DFT results

Formula & System & Functional & Remark & Result \\
\hline
H/Si(110) at a coverage of one H on every top-layer Si atom & etch step (*Si)(*SiH)SiF2 + HF(g) + NH3(g) → (*Si)SiF3 + *SiH2 + NH3(g) (HF breaking the Si-Si chain bond, with NH3 as the proton's relay; once the site has reacted with 1 HF), 1.25 nm² cell & rev-vdW-DF2//r²SCAN+rVV10 & r2SCAN+rVV10 missed its lab check on barriers & activation barrier (from an intermediate) 0.84 eV; E$_{TS}$ (relative to separated reactants) -0.09 eV; energy barrier for the back reaction from the adsorbed product complex 0.83 eV; overall energy barrier (largest increase from any state to a subsequent one, including desorption) 0.87 eV \\
methylated amorphous SiO2 (a model of SiOCH), with 2.8 Si-CH3 and 1.4 OH per nm², carrying the product of O-H* + Ru(cymene)(chd) → O-Ru(cymene)(chd·H)* & reaction Ru(cymene)(chd·H)* + H2 → Ru(chd·H)(H2)* + cymene (with further changes of bonds), 1.45 nm² cell & r²SCAN+rVV10 & not checked against measurements; a lower path may exist; one patch of a glass that a learned potential made; the slab may have a lower form & ΔE‡ (from the adsorbed state) 1.38 eV; apparent activation energy relative to the separated reactants 1.30 eV \\